First-principles data

When CuRh2O4 (I41/amd) is calculated with r2SCAN, the bulk modulus is 176 GPa.
We ran r2SCAN on hexagonal Mo3VH4 (P6_3/mmc) and found that its bulk modulus is 244 GPa.
We ran r2SCAN on tetragonal RuNaSb (P4/nmm) and found that its bulk modulus is 49 GPa.
We ran r2SCAN on trigonal RbB2O3F (P3) and found that its bulk modulus is 53 GPa.